Q: What does r2SCAN give for Sr<sub>2</sub>CAs<sub>2</sub>ClBr (space group Cm, #8) (remark: doubtful)?
A: The average electron effective mass is 2.61 m_0.